hydroxylated (101) face of α-cristobalite SiO2 with 4.9 OH nm⁻² present as single silanols, band of the O-H stretch of OH bonded to Hf (the highest in wavenumber of 3 such; one mode per cell) at the reacting site before the step Hf-O-H* + ZrCl4 → Hf-O-ZrCl3* + HCl (earlier: HfCl4 binds at O-H and loses Cl as HCl, then H2O replaces the grafted group's Cl with OH, releasing HCl (three times)), 1.6 nm² supercell
functional: rev-vdW-DF2
remark: not checked against measurements
surface-normal component of the infrared intensity per cell: 99 km/mol

(110) face of silicon with one hydrogen atom chemisorbed on each outermost atom, band of the Si-H stretch of SiH bonded to three Si (5 modes per cell) at the reacting site before the step Si-H* + MoO2Cl2 → Si-MoO2Cl* + HCl, 1.3 nm² supercell
functional: rev-vdW-DF2
remark: not checked against measurements
surface-normal component of the infrared intensity per cell: 47 km/mol

AlN(10-10), with one OH on each top Al and one H on each top N, band of the antisymmetric Al-N stretch of NH bonded to three Al (mixed with the skeletal bend at NH bonded to three Al; skeletal bend at Al bonded to three N and O; 9 modes per cell), 0.9 nm² cell
functional: GGA-PBEsol
remark: not checked against measurements; rough, from few k-points
per-cell infrared absorption intensity summed over x and y in the surface plane: 2000 km/mol

β-Si3N4(0001) covered with NH2 (6.0 nm⁻²) and NH (6.0 nm⁻²), band of the Si-N stretch of NH2 bonded to Si (mixed with the motion of the slab's own bonds; skeletal bend at Si bonded to four N; 9 modes per cell), 1.5 nm² supercell
functional: GGA-PBEsol
remark: not checked against measurements
surface-normal component of the infrared intensity per cell: 87 km/mol